bare W(110), reaction MoO2(acac)2 → MoO(acac)2* + O* (MoO2(acac)2 = bis(acetylacetonato)dioxomolybdenum) at a full inhibitor layer of aniline (bound by aniline → C6H6N* + ½ H2; 2.7 per nm²), 1.48 nm² cell, gas at 10 Pa by transition-state theory on optB88-vdW//r2SCAN+rVV10 (remark: not checked against measurements; a higher saddle may lie on the way; from a constrained structure, not a true saddle; the product can fall back, so it assumes a further step that takes 1 s; with estimated vibrations) -> log10 of the net rate per site in s⁻¹, ignoring competing reactions (150 °C) -0.5, log10 of the net rate per site in s⁻¹, ignoring competing reactions (250 °C) -0.5, log10 of the net rate per site in s⁻¹, ignoring competing reactions (350 °C) -0.5